Formula & Symmetry & Case & Method & Remark & Result \\
\hline
V$_2$CSb & P6$_3$/mmc & ε$_{biax}$ = +4.5% in the (0001) plane, all other strains zero & PET-MAD-S 1.6 (machine-learned potential) & - & strain energy 58.29 meV per atom; average in-plane stress (tensile positive) 13.87 GPa \\
BaCaAl$_4$O$_8$ & Pm & under biaxial strain of -2.25% in the (100) plane & DFT (r2SCAN) & doubtful: two programs disagree under PBEsol & strain energy 11.28 meV per atom \\
Pt$_5$Cu$_7$ & Cm & under biaxial strain of +3% in the (001) plane & MEAM (force field) & - & strain energy 9.123 meV per atom; average in-plane stress (tensile positive) 3.537 GPa \\
Ca$_4$GeTe$_2$S$_3$ & C2 & -1.6% axial strain in the [100] direction & DFT (r2SCAN) & - & strain energy 1.845 meV per atom; uniaxial stress (tension positive) -1.314 GPa \\
cinnabar (HgS) & - & ε$_{biax}$ = +1.5% in the (11$\bar{2}$0) plane, all other strains zero & DFT-LDA & - & strain energy 3.966 meV per atom; average in-plane stress (tensile positive) 1.922 GPa \\
LaAg$_2$O$_4$ & I4$_1$/a & under biaxial strain of +1.5% in the (001) plane & SG4 & - & strain energy 2.788 meV per atom; average in-plane stress (tensile positive) 2.411 GPa \\
Y$_2$Fe$_2$In & Cmmm & under biaxial strain of +0.8% in the (010) plane & SevenNet-l3i5 (machine-learned potential) & - & strain energy 0.740 meV per atom; average in-plane stress (tensile positive) 0.700 GPa \\
MgCdSSe & R3m & -0.75% axial strain in the [0001] direction & DFT (r2SCAN) & - & strain energy 0.304 meV per atom; uniaxial stress (tension positive) -0.504 GPa \\
IrGe$_4$ & P3$_1$21 & under biaxial strain of -1.5% in the (0001) plane & PET-OMat-S (machine-learned potential) & - & strain energy 5.698 meV per atom; average in-plane stress (tensile positive) -3.477 GPa \\
CuFeBr2I2 & P1 & +2% biaxial strain in the (010) plane, other dimensions held & PET-OMat-S (machine-learned potential) & - & strain energy 1.469 meV per atom; average in-plane stress (tensile positive) 0.305 GPa \\
KAuPSe$_3$ & C2/m & uniaxially strained by +2.4% along [100], zero transverse strain & MACE-MPA-0 (machine-learned potential) & - & strain energy 1.145 meV per atom; uniaxial stress (tension positive) 0.484 GPa \\
ZnAl$_2$SnN$_4$ & Pm & under biaxial strain of -1% in the (001) plane & DFT (r2SCAN) & - & strain energy 2.846 meV per atom; average in-plane stress (tensile positive) -3.693 GPa \\